(0001) face of beta-Si3N4 bearing 6.0 OH and 6.0 NH species per square nanometre, C atom (bonded to 3 H and Al; one of 3 alike) of intact adsorbed AlMe3, surface coverage 0.67 nm⁻²; r2SCAN on r2SCAN+rVV10 geometries (remark: the surface is metastable, as it has a lower form); ground-state QTAIM charge of C -0.70 e; final-state partial charge on C from Bader analysis, including the charge of the core hole -1.35 e; change in adsorbate Bader electron population from the ground state to the core-hole state (overestimates electron transfer) 0.08; range of initial-state C 1s core-level shifts among like atoms (max − min) 0.60 eV
(2×2)-O_hcp/Ru(0001) at θ_O = 0.25, C atom (bonded to 3 H and C; 2.6 Å above the adsorbate-free surface's top heavy atom; one of 2 alike) of intact adsorbed SiH2(NEt2)2, surface coverage 0.57 nm⁻²; r2SCAN on r2SCAN+rVV10 geometries (remark: partly dissociated, with a bond stretched by over 18%; at best metastable, as a reacted form is lower; a bond of the surface opens); ground-state QTAIM charge of C -0.06 e; final-state partial charge on C from Bader analysis, including the charge of the core hole -1.11 e; change in adsorbate Bader electron population from the ground state to the core-hole state (overestimates electron transfer) 0.37; range of initial-state C 1s core-level shifts among like atoms (max − min) 0.18 eV
0.25 ML O(fcc)/Pt(111)-(2×2), C atom (in C9H9O3Ru; bonded to 2 H and C, and to Pt of the surface) of the adsorbed product of the step Ru(dmbd)(CO)3 → C9H9O3Ru* + H* (Ru(dmbd)(CO)3 dissociates at a C-H bond of one of the diene's methyls; dmbd = 2,3-dimethylbutadiene), surface coverage 0.94 nm⁻²; r2SCAN on r2SCAN+rVV10 geometries (remark: the program warned about the relaxation's electronic state; the product may have lower forms); ground-state QTAIM charge of C -0.05 e; final-state partial charge on C from Bader analysis, including the charge of the core hole -1.08 e; change in adsorbate Bader electron population from the ground state to the core-hole state (overestimates electron transfer) 0.87
clean Cu2O(111) slab, C atom (bonded to 3 H and C; one of 2 alike) of intact adsorbed acetylacetone (enol), surface coverage 0.81 nm⁻²; r2SCAN on r2SCAN+rVV10 geometries (remark: another termination may be more stable; the surface is metastable, as it has a lower form; includes a rearrangement of the slab); ground-state QTAIM charge of C -0.03 e; final-state partial charge on C from Bader analysis, including the charge of the core hole -1.14 e; change in adsorbate Bader electron population from the ground state to the core-hole state (overestimates electron transfer) 0.17; range of initial-state C 1s core-level shifts among like atoms (max − min) 0.26 eV
O-covered Mo(110) (0.50 ML, threefold sites, 2×1), C atom (in C3H8N; bonded to 2 H, N and C) of reacted Hf(NEtMe)4 (split into C9H24HfN3 (on Mo and O) and C3H8N (on Mo)), surface coverage 0.55 nm⁻²; r2SCAN on r2SCAN+rVV10 geometries (remark: other products may be lower); ground-state QTAIM charge of C 0.30 e; final-state partial charge on C from Bader analysis, including the charge of the core hole -0.77 e; change in adsorbate Bader electron population from the ground state to the core-hole state (overestimates electron transfer) 0.49
(2×1)-reconstructed Si0.5Ge0.5(100) with each dimer atom capped by a single Cl, C atom (in CH3In; bonded to 3 H and In) of reacted InMe3 (split into CH3ClIn (with Cl from the slab, on Si) and C2H6 (with no bond to the surface)), surface coverage 0.82 nm⁻²; r2SCAN on r2SCAN+rVV10 geometries (remark: one random arrangement of the alloy; other products may be lower); ground-state QTAIM charge of C -0.43 e; final-state partial charge on C from Bader analysis, including the charge of the core hole -1.19 e; change in adsorbate Bader electron population from the ground state to the core-hole state (overestimates electron transfer) 0.42
(101) surface of α-cristobalite SiO2 bearing 2.4 trimethylsiloxy and 2.4 OH groups per square nanometer, C atom (in a molecule with no bond to the surface; bonded to 2 H, C and Zn; one of 2 alike) of intact adsorbed ZnEt2, surface coverage 0.61 nm⁻²; r2SCAN on r2SCAN+rVV10 geometries (remark: one of several forms of this termination); ground-state QTAIM charge of C -0.29 e; final-state partial charge on C from Bader analysis, including the charge of the core hole -1.14 e; change in adsorbate Bader electron population from the ground state to the core-hole state (overestimates electron transfer) 0.10; range of initial-state C 1s core-level shifts among like atoms (max − min) 0.12 eV